Computed values

Ag3K2RbC6 in C2/m, No. 12 | AM05 | E_f: 0.42 eV/atom
PtNi2I9 in P3, No. 143 | r2SCAN (remark: doubtful: it includes the strain energy of another functional's geometry) | E_f: -0.17 eV/atom
hexagonal perovskite Nb4Ba5O15 | SevenNet-l3i5 (machine-learned potential) | E_f: -2.85 eV/atom
ordered BaTa2.5Nb1.5O6 in Fmmm, No. 69 | PBEsol | E_f: -2.55 eV/atom
RhYMg in P-62m, No. 189 | PET-OMAD-S (machine-learned potential) | E_f: -0.62 eV/atom
CuLiAu6La8 in Fmm2, No. 42 | r2SCAN | E_f: -0.69 eV/atom
Ga2IrSc in P2_1/m, No. 11 | WC (remark: doubtful: it includes the strain energy of another functional's geometry) | E_f: -0.74 eV/atom
HfLi2Br6 in P-31m, No. 162 | r²SCAN+D3(BJ) | E_f: -1.89 eV/atom
CoZrHf2 in Cmc2_1, No. 36 | SevenNet-l3i5 (machine-learned potential) | E_f: -0.26 eV/atom
Cd5S3Te2 in R3m | LDA (remark: doubtful: it includes the strain energy of another functional's geometry) | E_f: -0.49 eV/atom
Cr6Ti7 in R-3m, No. 166 | HSE06 (remark: doubtful: it includes the strain energy of another functional's geometry) | E_f: 0.56 eV/atom
SnAgFrCl5F in P1, No. 1 | r²SCAN+SOC | E_f: -1.53 eV/atom